{"formula": "ordered WS1.5Te0.5", "sg": "Pmn21, No. 31", "xc": "PBE+D3(BJ)", "bulk elastic modulus [GPa]": 60}
{"formula": "Ti3AlN4", "sg": "P3m1, No. 156", "xc": "PBEsol", "lattice parameter along the a axis [Å]": 3.200, "unit cell dimension c [Å]": 10.41}
{"formula": "SnCSi6", "sg": "Pm, No. 6", "xc": "PBEsol", "average bond length from Sn to its 4 closest atoms [Å]": 2.437, "average bond length from C to its 4 closest atoms [Å]": 2.084}
{"formula": "GaAlNP", "sg": "P3m1, No. 156", "case": "iron-for-gallium substitution (FeGa), sublattice concentration 1/9", "xc": "PBEsol", "lattice parameter along the a axis [Å]": 3.483, "unit cell dimension c [Å]": 5.828, "mean distance between the dopant and its 4 nearest neighbours [Å]": 2.168, "relative change in volume per atom [%]": -0.822}